1. K4AgCu3F12 in Im-3m: r²SCAN conduction-band effective mass 1.00 m₀